Computed values

With GAM, we obtain for a (010)-oriented HfNbTi$_{2}$C$_{4}$ surface in Cm (4.7 Å film) an E$_{vac}$ − E$_{F}$ of 3.85 eV.
With HSE, we obtain for RbLiSnCl$_{6}$ in P312 a theoretical band gap E$_{g}$ of 4.47 eV.
Calculations on a neutral missing Ge atom (site 5 of 12) in ordered Sn$_{0.0625}$Ge$_{0.75}$Si$_{0.1875}$ in P3m1 (64-atom cell) with r²SCAN (remark: doubtful) yield a total spin magnetic moment of the cell of 0.222 Bohr magnetons and a largest single-site spin moment (m$_{max}$) of 0.062 Bohr magnetons.
Calculations on I on the Te site in A15 Nb$_{3}$Te (1 in 8) with TM (remark: doubtful: it includes the strain energy of another functional's geometry) yield a ΔE$_{sub}$ of 2.01 eV.
Calculations on a thin film exposing the (110) face of YScCu (about 12 Å thick (on the ordered crystal's own axes)) with HSE yield a theoretical band gap E$_{g}$ of 0.00 eV.
Calculations on a (010)-oriented WNiAl surface in Cmmm (14.7 Å film) with SOGGA yield an E$_{vac}$ − E$_{F}$ of 4.44 eV.
Calculations on YLu3Cu4C4 in I-42m with GGA-PBEsol yield a mixing energy relative to YCuC and LuCuC in the P42/mmc structure of 0.966 meV atom⁻¹.
With HSE, we obtain for Ba3As2Sb in P-62m a theoretical band gap E$_{g}$ of 0.80 eV.
Calculations on a thin film exposing the (101) face of Sc$_{5}$Cu$_{4}$Al (about 13 Å thick ({510} on the underlying cubic axes), with Au for the outermost Cu) with GGA-PBEsol yield an E$_{vac}$ − E$_{F}$ of 3.74 eV.
With HSE, we obtain for MgIn$_{3}$Ga$_{2}$O$_{8}$ in Imm2 a theoretical band gap E$_{g}$ of 0.00 eV.
With HSE, we obtain for a (001)-oriented TiTa$_{6}$W$_{5}$ surface in Immm (6.8 Å film) an electronic density of states near the Fermi level (within about 0.2 eV) of 0.804 states/eV per atom.
With r2SCAN+D3(BJ)-ATM, we obtain for a (10$\bar{1}$1)-oriented Mg$_{2}$Hf$_{2}$Pt$_{3}$ surface in R$\bar{3}$m (11.7 Å film) an electronic density of states near the Fermi level (within about 0.2 eV) of 0.403 states/eV per atom.